{"formula": "W2N", "sg": "I41/amd", "case": "Pd migration by the interstitial mechanism", "xc": "r2SCAN", "Bader charge of Pd (at the transition state) [e]": -0.72, "magnetic moment of Pd (at the transition state) [μB]": 0, "relaxation volume (at the transition state) [Å³]": 28.8, "shortest Pd-W distance (at the transition state) [Å]": 2.25, "shortest Pd-N distance (at the transition state) [Å]": 2.45}
{"formula": "ditantalum carbide", "sg": "P-3m1", "case": "Pd(C) center", "xc": "r2SCAN", "Bader charge of Pd [e]": -1.52, "magnetic moment of Pd [μB]": 0, "relaxation volume [Å³]": 16.6, "shortest Pd-Ta distance [Å]": 2.32}